{"formula": "Cr2TeO6", "sg": "P42/mnm", "xc": "r2SCAN+U", "field gradient Vzz (Cr) [×10²¹ V/m²]": 0.97, "field gradient's asymmetry (Cr)": 0.24, "quadrupole coupling size (Cr) [MHz]": 3.53, "highest NQR line (Cr) [MHz]": 1.78, "field gradient Vzz (Te) [×10²¹ V/m²]": -3.41, "field gradient's asymmetry (Te)": 0.12}
{"formula": "K4CoMo4O15", "sg": "P-1", "xc": "r2SCAN+U", "elastic constant (C44) [GPa]": 24.0, "elastic constant (C55) [GPa]": 16.7, "elastic constant (C66) [GPa]": 16.6, "elastic constant (C14) [GPa]": 0.1, "elastic constant (C15) [GPa]": -0.1, "elastic constant (C16) [GPa]": 0.2}
{"formula": "Ti8FeRh3", "sg": "P4/mmm", "xc": "r2SCAN meta-GGA", "states at the Fermi level per eV per atom of its element (Ti 3d)": 0.54, "states at the Fermi level per eV per atom of its element (Fe 3d)": 0.51, "states at the Fermi level per eV per atom of its element (Rh 4d)": 0.18}
{"formula": "BaSnBi", "sg": "Immm", "xc": "r2SCAN+rVV10", "plasma frequency [eV]": 3.27, "rms Fermi velocity [×10⁵ m/s]": 6.19, "resistivity times mean free path [×10⁻¹⁶ Ω m²]": 30.4, "lowest plasma frequency [eV]": 2.97, "highest plasma frequency [eV]": 3.46, "resistivity times mean free path along best axis [×10⁻¹⁶ Ω m²]": 27.8}
{"formula": "Ti2CuGa2", "sg": "P4/mbm", "xc": "r2SCAN meta-GGA", "mean Bader basin volume (Ti) [Å³]": 11.7, "mean Bader basin volume (Cu) [Å³]": 16.7, "mean Bader basin volume (Ga) [Å³]": 18.1}
{"formula": "TlLa2CuSe4", "sg": "Cmcm", "xc": "r2SCAN+rVV10", "nearest neighbours (Cu–Se) [Å]": 2.46, "nearest neighbours (La–Se) [Å]": 2.91, "nearest neighbours (Tl–Se) [Å]": 3.31}
{"formula": "Mg6GaAl", "sg": "Amm2", "xc": "r2SCAN meta-GGA", "unscreened plasma energy of free electrons [eV]": 6.70, "least unscreened plasma energy over polarisations [eV]": 6.43, "lowest plasmon [eV]": 12.08, "plasmonic quality −ε1/ε2 at 633 nm": 2.0, "sunlight absorbed by an opaque piece [%]": 13, "daylight through a 10 nm film [%]": 16}
{"formula": "K4LaTb3Se8", "sg": "R-3m", "xc": "r2SCAN+rVV10", "nearest neighbours (Tb–Se) [Å]": 2.89, "nearest neighbours (La–Se) [Å]": 2.99, "nearest neighbours (K–Se) [Å]": 3.23}
{"formula": "Y6As5", "sg": "C2/m", "xc": "r2SCAN+rVV10", "reflectance (450 nm) [%]": 35, "reflectance (550 nm) [%]": 38, "reflectance (633 nm) [%]": 35, "reflectance (650 nm) [%]": 35}
{"formula": "Y4NiIr3", "sg": "Pmmm", "xc": "r2SCAN meta-GGA", "width of hyperbolic range [eV]": 0.00, "mean interband ε2 from 800 to 2500 nm": 40}
{"formula": "Ba2Mg4Sn3Sb", "sg": "P-4m2", "case": "119Sn Mössbauer spectrum", "xc": "r2SCAN meta-GGA", "mean isomer shift against CaSnO3 or SnO2 [mm/s]": 1.97}
{"formula": "Pd6Sn2P", "sg": "P-62m", "xc": "r2SCAN meta-GGA", "states at Fermi level with spin-orbit coupling [per eV per atom]": 0.18}